{"formula": "VCrFeSi", "sg": "F-43m", "case": "(110) surface, 4.0 Å film", "xc": "r²SCAN+SOC", "remark": "doubtful", "density of states within about 0.2 eV of the Fermi level [states/eV per atom]": 0.385, "largest spin moment on one atom [μB]": 2.919, "largest orbital moment on one atom, in size [μB]": 0.032}
{"formula": "monoclinic Ta4Se3S5", "sg": "Cm, no. 8", "xc": "r²SCAN+D3(BJ)", "density [g/cm³]": 7.444, "mean distance to the nearest neighbour [Å]": 2.493, "lattice constant a [Å]": 11.78, "lattice constant b [Å]": 6.810, "lattice constant c [Å]": 7.433, "β of the conventional cell [°]": 123.0}
{"formula": "orthorhombic GaAlS3", "sg": "Pnma, no. 62", "xc": "PBEsol", "hole mass (harmonic mean over directions) [m_e]": 1.314, "shear modulus (Hill average) [GPa]": 24.21, "Young's modulus (Hill average) [GPa]": 61.09, "Poisson's ratio (Hill average)": 0.262, "longitudinal speed of sound in a polycrystal [km/s]": 4.905}
{"formula": "orthorhombic Cu5P2", "sg": "Ibam, no. 72", "xc": "PET-OMAD-S (machine-learned potential)", "energy of formation [eV per atom]": -0.05}
{"formula": "trigonal RbLiPdF6", "sg": "P312, no. 149", "xc": "PBEsol", "energy of formation [eV per atom]": -2.11}
{"formula": "Pt2Cu", "sg": "P3m1", "case": "Ag substituting for Pt (site 1 of 4), 1 in 24", "xc": "r²SCAN", "lattice constant a [Å]": 5.452, "lattice constant c [Å]": 6.648, "mean distance from the doped site to its 12 nearest neighbours [Å]": 2.767, "change in volume per atom [%]": 0.281}
{"formula": "monoclinic PdSnTe4", "sg": "P2/m, no. 10", "case": "neutral Sn_i, cell size N_atoms = 24", "xc": "MS0", "density of states within about 0.4 eV of the Fermi level [states/eV per atom]": 0.467}
{"formula": "rhombohedral La3Pd2Ag", "sg": "R-3c, no. 167", "case": "(11-20) slab, thickness t = 7.7 Å", "xc": "SevenNet-0 (machine-learned potential)", "remark": "doubtful: the cells may differ in a second way, such as a distortion that only some of them made, so their differences needn't come from the stated change", "surface energy [J/m²]": 0.56}
{"formula": "CoSn2", "sg": "I4/mcm", "case": "Zr substituting for Co, 1 in 8", "xc": "AM05", "density of states within about 0.4 eV of the Fermi level [states/eV per atom]": 0.624}
{"formula": "Cs2Rb2OAt2", "sg": "I4/mmm", "xc": "PBEsol", "remark": "doubtful", "hole mass (harmonic mean over directions) [m_e]": 1.435}
{"formula": "hexagonal MgNi3", "sg": "P63/mmc, no. 194", "case": "(0001) slab, thickness t = 4.1 Å", "xc": "LDA", "remark": "doubtful", "net moment [μB per atom]": 0.37}
{"formula": "orthorhombic AgCu2GaS4", "sg": "Pmn21, no. 31", "case": "Zn_Ga, 1 out of 4", "xc": "r²SCAN", "lattice constant a [Å]": 7.578, "lattice constant b [Å]": 6.414, "lattice constant c [Å]": 6.326, "mean distance from the doped site to its 4 nearest neighbours [Å]": 2.315, "change in volume per atom [%]": -0.185}
{"formula": "triclinic LaTiNO2", "sg": "P1, no. 1", "xc": "HSE06", "theoretical widest gap near the Fermi level [eV]": 2.521, "theoretical gap between filled and empty levels [eV]": 2.521}
{"formula": "tetragonal NaGaGeS4", "sg": "I-4, no. 82", "case": "Si_Ge, 1 out of 4", "xc": "HSE06", "theoretical widest gap near the Fermi level [eV]": 4.064, "theoretical gap between filled and empty levels [eV]": 4.064}
{"formula": "Ir", "sg": "R-3m", "case": "(11-20) surface, 10.8 Å film", "xc": "HSE06", "density of states within about 0.2 eV of the Fermi level [states/eV per atom]": 0.829}
{"formula": "silver(II,III) oxide", "case": "(010) thin film, ~9 Å thick, outermost O replaced by N", "xc": "r²SCAN", "work function [eV]": 5.57}
{"formula": "trigonal SnGe4Si", "sg": "P3m1, no. 156", "case": "Bi_Ge (next to 1 Si and 3 Sn), 1 out of 16", "xc": "SevenNet-l3i5 (machine-learned potential)", "substitution energy [eV]": 1.00}
{"formula": "Ni5Co6", "sg": "C2/m", "xc": "r²SCAN", "density of states within about 0.4 eV of the Fermi level [states/eV per atom]": 0.932, "spin polarisation near the Fermi level [%]": -72.40, "largest spin moment on one atom [μB]": 1.910}
{"formula": "trigonal Ba2SrS3", "sg": "P-3m1, no. 164", "case": "(10-10) slab, thickness t = 11.4 Å", "xc": "r²SCAN", "electron affinity [eV]": 2.11}
{"formula": "Pb2BiAuS3Te2", "sg": "Pmmn", "xc": "r²SCAN+rVV10+SOC", "theoretical gap between filled and empty levels [eV]": 0.000}
{"formula": "ScCo4Au", "sg": "F-43m", "xc": "r²SCAN", "lattice constant a [Å]": 6.839}
{"formula": "orthorhombic TiNb5Rh4Cu4Al2", "sg": "Fmm2, no. 42", "xc": "PET-OMAD-S (machine-learned potential)", "volume [Å³ per atom]": 14.7}
{"formula": "trigonal Ag2Cu7", "sg": "P-31m, no. 162", "case": "neutral V_Cu (next to 6 Ag and 6 Cu), supercell of 27 atoms, under silver-rich conditions", "xc": "PBEsol", "defect formation energy [eV]": 0.83}
{"formula": "FeCoAl2", "sg": "P4/mmm", "case": "Ge substituting for Al, 1 in 16", "xc": "PBEsol+DMFT", "largest lasting moment of a d shell in the paramagnet [μB]": 0.442, "largest instantaneous moment of a d shell [μB]": 1.672}